Y2AlGe3 [Pnma], (100) slab by r2SCAN → work function 4.12 eV
thortveitite-type cadmium diarsenate [C2/m] by PBE0 → calculated least direct gap 4.93 eV, calculated band gap with spin-orbit coupling 4.46 eV, density 5.31 g/cm³, energy above competing phases -5 meV/atom
Ba2Bi3 [Immm], (112) slab by r2SCAN+rVV10 → surface energy 0.53 J/m²
CuZn2AlTe4 [I-42m] by strained cells' levels (r2SCAN, without spin-orbit coupling) → electrons' deformation potential 6.7 eV
CaMnTe2 [P-4m2] by HSE06 → calculated band gap 3.15 eV
MgAl2Te4 [I-4] by Boltzmann equation in r2SCAN+rVV10 → share of the lattice thermal conductivity that is tunnelling between modes at 300 K by the Boltzmann equation in r2SCAN 0.82 %, ratio of the best direction's lattice thermal conductivity to the worst's at 300 K by the Boltzmann equation in r2SCAN 1.31, lattice thermal conductivity in its worst direction at 300 K by the Boltzmann equation in r2SCAN 4.62 W/(m K), mean width of the phonons, as a share of their frequency, at 300 K by the Boltzmann equation in r2SCAN 0.71 %, mean lattice thermal conductivity at 300 K by the Boltzmann equation in r2SCAN 5.09 W/(m K)
SbO(PO4) [C2/c] by r2SCAN → electronic permittivity 3.06
MgZnSeS [P3m1] by r2SCAN → density 3.66 g/cm³, energy above competing phases 24 meV/atom, cohesive energy 3.41 eV/atom
LuCrO4 [I4_1/amd], gap: own, wavelength: 193, period: 100, width: 30, height: 150 by r2SCAN+U, with independent particles → film's refractive index n at 193 nm 2.08, film's extinction coefficient k at 193 nm 1.24
Zn2Al2S5 [C2] by HSE06 → net magnetic moment 0.00 μB per atom
PrRhGe3 [I4mm], (100) slab by r2SCAN → work function 4.08 eV
hafnium tungstate (HfW2O8) [P2_13] by HSE06 → calculated least direct gap 5.59 eV, density 5.80 g/cm³, energy above competing phases 5 meV/atom
germanium monotelluride (GeTe) [Pnma], (100) slab by r2SCAN+D4 → surface energy 0.19 J/m²
yttrium oxytelluride (Y2O2Te) [I4/mmm], (103) slab by r2SCAN → surface energy 0.80 J/m²
GdTeCl [Pmmn] by r2SCAN → density 5.03 g/cm³, energy above competing phases 31 meV/atom, cohesive energy 4.57 eV/atom
orthorhombic strontium digermanide by r2SCAN → electronic permittivity by r2SCAN 13.23
ZrTa2B4 [Immm], compare: mixture by RPBE → band gap in RPBE 0.00 eV
Ba2GeTe2S2 [P2_1/m], (10-2) slab by r2SCAN+rVV10 → surface energy 0.46 J/m²
Re2N [P6_3/mmc], compare: mixture by BEEF-vdW against the same mixture relaxed again → energy in BEEF-vdW above the mixture of its competing phases 91 meV per atom
ZrMo7 [P4/mmm], (211) slab by r2SCAN → surface energy 3.09 J/m²
KNaEuNbO5 [P4/nmm] by Boltzmann equation in the hybrid HSE06 → share of the lattice thermal conductivity that is tunnelling between modes at 300 K by the Boltzmann equation in HSE06 13.90 %, mean width of the phonons, as a share of their frequency, at 300 K by the Boltzmann equation in HSE06 4.60 %
Tl2PbZrSe4 [C2/c] by G0W0 with spin-orbit coupling → calculated band gap 1.08 eV
Nd4GeTe3 [I4/mmm] by r2SCAN → volume 31.4 Å³ per atom
Y5Au2Si2 [Cmce] by r2SCAN → volume 24.1 Å³ per atom